TiN(111) + 1 ML O (next-layer N sites) + 1/3 ML H (on O), reaction O-H* + Hf(OiPr)4 → O-Hf(OiPr)3* + iPrOH (Hf(OiPr)4 = tetraisopropoxohafnium), 1.62 nm² cell by optB88-vdW//r2SCAN+rVV10 (remark: not checked against measurements) → reaction energy from the separated reactants to the adsorbed products -2.84 eV, net reaction energy with reactants and products at infinite separation -1.58 eV, E_des of the gaseous product 1.26 eV
methylated amorphous SiO2 (a model of SiOCH), with 2.8 Si-CH3 and 1.4 OH per nm², reaction O-H* + CCTBA → O-Co2(CO)6(C6H10·H)* (CCTBA = dicobalt hexacarbonyl tert-butylacetylene), 1.45 nm² cell by ωB97M-V//r2SCAN+rVV10 (remark: r2SCAN+rVV10 missed its lab check on barriers; a lower path may exist; its electronic state is in doubt; one patch of a glass that a learned potential made; the slab may have a lower form) → activation barrier from the adsorbed state 2.51 eV, apparent activation energy relative to the separated reactants 1.69 eV